DFT-PBEsol gives monoclinic Ta₇NbC₂N₂ [Pm, No. 6] a density of states within about 0.4 eV of the Fermi level of 0.361 states/eV per atom and an energy of mixing from Nb4CN and Ta4CN in the P21/m structure of -9.178 meV/atom.

DFT-PBE predicts that a bismuth dopant on a germanium site (BiGe) (next to 4 Ge) in rhombohedral ordered Ge₀.₇₅Si₀.₂₅ [R3m, No. 160] (1 in 21) (remark: doubtful) has a substitution energy of 1.19 eV.